DFT results

DFT (r2SCAN) run on cubic SrCa3Cu (space group Pm-3m) finished: net magnetization = 0.00 μB/atom
r2SCAN+U run on ZnTiV(PO4)3 (space group Cc) finished: net magnetization = 0.11 μB/atom
DFT (r2SCAN) run on monoclinic MnGa2Se2S2 (space group C2) finished: net magnetization = 0.00 μB/atom
DFT (r2SCAN) run on orthorhombic Sc3MgGa (space group Cmcm) finished: net magnetization = 0.17 μB/atom
r2SCAN+U run on monoclinic Ag3UI2F6 (space group C2/m) finished: net magnetization = 0.08 μB/atom
r2SCAN+U run on InMoO4 (space group P21/c) finished: net magnetization = 0.17 μB/atom
r2SCAN+rVV10 run on orthorhombic Fr2VSe3 (space group Cmcm) finished: net magnetization = 0.17 μB/atom
r2SCAN+U run on MgFeAlO4 (space group P4122) finished: net magnetization = 0.00 μB/atom; vs experiment: MgFeAlO4 (spinel, Fd-3m): saturation moment per atom 0.043 μB
DFT (r2SCAN) run on Ti2Co2RhIrAl2 (space group P-4m2) finished: net magnetization = 0.01 μB/atom
r2SCAN+U run on monoclinic Mg2V3O8 (space group C2/m) finished: net magnetization = 0.00 μB/atom
DFT (r2SCAN) run on monoclinic Y8C3Te2 (space group C2/m) finished: net magnetization = 0.21 μB/atom
r2SCAN+rVV10 run on Gd2O2BrCl (space group P4mm) finished: net magnetization = 0.00 μB/atom
r2SCAN+rVV10 run on monoclinic Na3Pu2SbTe6 (space group C2/m) finished: net magnetization = 0.00 μB/atom
r2SCAN+U+rVV10 run on Yb2Cu3(TeO3)4Cl4 (space group P-1) finished: net magnetization = 0.00 μB/atom
DFT (r2SCAN) run on orthorhombic MnPd4Ag (space group Pmmm) finished: net magnetization = 0.00 μB/atom
r2SCAN+rVV10 run on rhombohedral Rb4Sc3USe8 (space group R-3m) finished: net magnetization = 0.19 μB/atom
r2SCAN+U run on monoclinic NiRhO4 (space group P2/m) finished: net magnetization = 0.04 μB/atom
DFT (r2SCAN) run on monoclinic CaEu2IrO6 (space group P21/c) finished: net magnetization = 1.10 μB/atom
r2SCAN+U run on rhombohedral Ba4GdMn3O12 (space group R-3m) finished: net magnetization = 0.45 μB/atom
DFT (r2SCAN) run on tetragonal Ca3Cu2O4Cl2 (space group I4/mmm) finished: net magnetization = 0.00 μB/atom
r2SCAN+U+rVV10 run on tetragonal Rb4FeSbCl12 (space group P4/mmm) finished: net magnetization = 0.00 μB/atom
DFT (r2SCAN) run on tetragonal SrWMnP2 (space group I-4m2) finished: net magnetization = 0.61 μB/atom
DFT (r2SCAN) run on Sr4RhBi (space group C2/c) finished: net magnetization = 0.03 μB/atom
DFT (r2SCAN) run on orthorhombic Ti2Co2Pt (space group Cmcm) finished: net magnetization = 0.00 μB/atom